According to HISS, magnesium on the hafnium site (Mg_Hf) in m-hafnium oxide (net magnetization 2 μB (q = +2), 1 μB (q = +1)) (remark: the same atoms are lower as another defect; the host also self-traps holes; such barriers missed their lab check, and real ones can be far lower) has a height of the crossing point above the initial-state minimum in the configuration coordinate diagram, hole capture at q = +1 of 0.09 eV. At the DFT-r2SCAN level, N on O's site in InGaZnO4 [P2/m] (with its cations ordered, on the O site with 2 Ga + 2 Zn neighbours at a mean 1.99 Å, net spin 2 μB at charge +1 and 1 μB at charge 0, in a metastable form at charge 0) (remark: one charge is never the lowest (negative U); such barriers missed their lab check, and real ones can be far lower) shows a classical e⁻ capture barrier (CCD curve crossing, q_initial = +1) of 0.38 eV. At the DFT-HSE06 level, a pair made of oxygen on the carbon site and a missing silicon atom (O_C–V_Si) in 4H-silicon carbide (hk configuration, C(h) and Si(k) sites, total magnetic moment 2 μ_B for q = 0 and 1 μ_B for q = -1) (remark: from an extrapolated curve; such barriers missed their lab check, and real ones can be far lower) shows a classical e⁻ capture barrier (CCD curve crossing, q_initial = 0) of 0.65 eV. According to DD-r2SCAN, sulfur on the oxygen site (S_O) in monoclinic zirconia [P2₁/c] (on O bonded to 3 Zr at 2.09 Å on average, magnetization 0 μB per cell at charge +4 and 1 μB per cell at charge +3) (remark: it has rearranged away from the named sites; one charge is never the lowest (negative U); a lower electronic state was found; one vibration describes it poorly; the carrier moves to other atoms on the way, and a lower barrier may exist; such barriers missed their lab check, and real ones can be far lower) has a classical e⁻ capture barrier (CCD curve crossing, q_initial = +4) of 1.70 eV and a Marcus activation energy for electron capture by the defect in charge state +4 of 0.13 eV. According to DFT-r2SCAN, Ta on Ga's site in wurtzite GaN [P63mc] (net spin 0 μB at charge +2 and 1 μB at charge +1) (remark: one charge would lose its carrier to a band; from an extrapolated curve; such barriers missed their lab check, and real ones can be far lower) has a classical e⁻ capture barrier (CCD curve crossing, q_initial = +2) of 0.19 eV, a Marcus activation energy for electron capture by the defect in charge state +2 of 0.20 eV and a hole capture barrier from Marcus theory (initial charge state +1) of 1.54 eV. At the DFT-r2SCAN level, platinum on the silicon site (Pt_Si) in beta-silicon nitride (net magnetization 1 μB (q = -1), 0 μB (q = -2)) (remark: the spin is unsure; from an extrapolated curve; such barriers missed their lab check, and real ones can be far lower) shows a height of the crossing point above the initial-state minimum in the configuration coordinate diagram, hole capture at q = -2 of 0.88 eV. According to DFT-r2SCAN, Br on O's site in alpha-quartz SiO2 [P3221] (net spin 0 μB at charge +1 and 1 μB at charge 0) (remark: one vibration describes it poorly; from an extrapolated curve; such barriers missed their lab check, and real ones can be far lower) has a classical e⁻ capture barrier (CCD curve crossing, q_initial = +1) of 0.40 eV, a Marcus activation energy for electron capture by the defect in charge state +1 of 0.15 eV and a hole capture barrier from Marcus theory (initial charge state 0) of 0.08 eV. At the DD-r2SCAN level, manganese on the hafnium site (Mn_Hf) in ordered Hf₀.₅Zr₀.₅O₂ [Pc] (net magnetization 3 μB (q = 0), 4 μB (q = -1)) (remark: from an extrapolated curve; such barriers missed their lab check, and real ones can be far lower) shows a classical e⁻ capture barrier (CCD curve crossing, q_initial = 0) of 1.29 eV. According to DFT-r2SCAN, a pair made of substitutional sulfur and substitutional tin (S_Si–Sn_Si) in Si (silicon) (net magnetization 1 μB (q = +1), 0 μB (q = 0)) (remark: such barriers missed their lab check, and real ones can be far lower) has a classical e⁻ capture barrier (CCD curve crossing, q_initial = +1) of 0.55 eV and a Marcus activation energy for electron capture by the defect in charge state +1 of 0.31 eV. According to DFT-r2SCAN, a carbon interstitial defect (Cᵢ) in monoclinic gallium oxide (net magnetization 1 μB (q = -1), 0 μB (q = -2)) (remark: the host also self-traps holes; from an extrapolated curve; such barriers missed their lab check, and real ones can be far lower) has a height of the crossing point above the initial-state minimum in the configuration coordinate diagram, hole capture at q = -2 of 1.09 eV. According to HISS, zinc on the silicon site (Zn_Si) in sinoite (disilicon dinitride oxide) (net magnetization 1 μB (q = -1), 0 μB (q = -2)) (remark: from an extrapolated curve; such barriers missed their lab check, and real ones can be far lower) has a height of the crossing point above the initial-state minimum in the configuration coordinate diagram, hole capture at q = -2 of 0.58 eV. According to DFT-HSE06, a pair made of beryllium on the aluminum site and a missing aluminum atom (Be_Al–V_Al) in AlN (aluminum nitride) (net magnetization 0 μB (q = -2), 1 μB (q = -3)) (remark: the spin is unsure; may be a broken-symmetry spin state; the pair isn't bound at some charges; from an extrapolated curve; such barriers missed their lab check, and real ones can be far lower) has a height of the crossing point above the initial-state minimum in the configuration coordinate diagram, hole capture at q = -3 of 2.41 eV. At the DFT-r2SCAN level, the bismuth–vacancy pair (E center) (Bi_Ge–V_Ge) in Ge (germanium) (net magnetization 1 μB (q = -2), 0 μB (q = -3)) (remark: depends on the cell's size; one charge would lose its carrier to a band; such barriers missed their lab check, and real ones can be far lower) shows a classical e⁻ capture barrier (CCD curve crossing, q_initial = -2) of 0.02 eV, a Marcus activation energy for electron capture by the defect in charge state -2 of 0.02 eV and a hole capture barrier from Marcus theory (initial charge state -3) of 1.74 eV.